First-principles data

Q: What does DFT (PBEsol) give for TiGe₂O₆ (C2)?
A: The lowest zone-center optical phonon frequency (negative if imaginary) is 89.26 cm⁻¹, the direction-averaged optical dielectric constant is 3.264 and the static refractive index n(0) averaged over directions is 1.807.

Q: What does Stillinger-Weber (force field) give for HgS (P6₃mc) (+2.25% biaxial strain in the (0001) plane)?
A: The lowest zone-center optical phonon frequency (negative if imaginary) is 38.04 cm⁻¹.

Q: What does MACE-MPA-0 (machine-learned potential) give for CsAlH₄ (I4̄m2)?
A: The lowest zone-center optical phonon frequency (negative if imaginary) is -199.0 cm⁻¹.

Task: estimate the DFT (PBEsol) result for Sr3AsCl3 (Pm-3m) (on the lattice of Sr3PCl3).
Answer: lowest zone-center optical phonon frequency (negative if imaginary) 58.22 cm⁻¹, direction-averaged optical dielectric constant 4.657, static refractive index n(0) averaged over directions 2.158 and Δn (ne − no) 0.000

Q: What does MACE-MPA-0 (machine-learned potential) give for FeCo₅Pd₂ (P3m1)?
A: The lowest zone-center optical phonon frequency (negative if imaginary) is 41.34 cm⁻¹.

Q: What does DFT (PBE) give for cubic BaZrO₃ (+2.4% biaxial strain in the (110) plane, other dimensions held)?
A: The lowest zone-center optical phonon frequency (negative if imaginary) is 30.14 cm⁻¹.

Q: What does revPBE+D3 give for wurtzite HgTe (P6₃mc)?
A: The lowest zone-center optical phonon frequency (negative if imaginary) is 19.52 cm⁻¹.

Q: What does SevenNet-0 (machine-learned potential) give for Pb₂TaSnO₆ (P4/mmm)?
A: The lowest zone-center optical phonon frequency (negative if imaginary) is -96.74 cm⁻¹.

Task: estimate the PET-OMat-S (machine-learned potential) result for Al₄Sb₃N (P4̄3m) (on the lattice of Ga4Sb3N).
Answer: lowest zone-center optical phonon frequency (negative if imaginary) 84.66 cm⁻¹

Task: estimate the DFT (PBEsol) result for SnGeSTe (R3m) (-3.6% biaxial strain in the (0001) plane).
Answer: lowest zone-center optical phonon frequency (negative if imaginary) 71.17 cm⁻¹

Q: What does PET-OMat-S (machine-learned potential) give for TaRuN₂ (P3̄m1)?
A: The lowest zone-center optical phonon frequency (negative if imaginary) is -66.30 cm⁻¹.

Task: estimate the PET-MAD-S 1.6 (machine-learned potential) result for 2H-SiC (P6₃mc) (+1.2% biaxial strain in the (10-10) plane).
Answer: lowest zone-center optical phonon frequency (negative if imaginary) 261.2 cm⁻¹

Q: What does DFT (PBE) give for AlB2-type ZrB₂ (-3.6% biaxial strain in the (0001) plane, other dimensions held)?
A: The lowest zone-center optical phonon frequency (negative if imaginary) is 483.4 cm⁻¹.

Q: What does PET-OMAD-S (machine-learned potential) give for Hf3Cu4As2 (P-62m)?
A: The lowest zone-center optical phonon frequency (negative if imaginary) is 82.35 cm⁻¹.

Task: estimate the PET-MAD-S 1.6 (machine-learned potential) result for Ag₂InSn (Cmmm).
Answer: lowest zone-center optical phonon frequency (negative if imaginary) 43.42 cm⁻¹

Task: estimate the DFT (PBEsol) result for alpha′-Ag₃In (Pm3̄m) (+1% biaxial strain in the (110) plane).
Answer: lowest zone-center optical phonon frequency (negative if imaginary) 92.74 cm⁻¹

Task: estimate the r2SCAN meta-GGA result for Ba₂LaTaO₆ (R3̄).
Answer: lowest zone-center optical phonon frequency (negative if imaginary) 31.31 cm⁻¹

Task: estimate the PET-OMAD-S (machine-learned potential) result for CaHfCd₂Sn₄ (P4/mmm).
Answer: lowest zone-center optical phonon frequency (negative if imaginary) 66.35 cm⁻¹

Q: What does DFT (PBE) give for La₂YAlO₆ (Pm)?
A: The lowest zone-center optical phonon frequency (negative if imaginary) is 60.01 cm⁻¹.

Q: What does PET-MAD-S 1.6 (machine-learned potential) give for In₅AlP₄As₂ (Cm)?
A: The lowest zone-center optical phonon frequency (negative if imaginary) is 43.87 cm⁻¹.

Task: estimate the PET-OMAD-S (machine-learned potential) result for TaNb₄CN₄ (P3m1).
Answer: lowest zone-center optical phonon frequency (negative if imaginary) 87.18 cm⁻¹

Q: What does PET-OMat-S (machine-learned potential) give for L12-ordered Cu₃Ag?
A: The lowest zone-center optical phonon frequency (negative if imaginary) is 119.2 cm⁻¹.

Task: estimate the DFT (PBEsol) result for PdP2 (C2/c) (+1.5% biaxial strain in the (001) plane).
Answer: lowest zone-center optical phonon frequency (negative if imaginary) 122.5 cm⁻¹

Q: What does DFT-LDA give for TiSiO₄ (Cmmm)?
A: The lowest zone-center optical phonon frequency (negative if imaginary) is 124.4 cm⁻¹.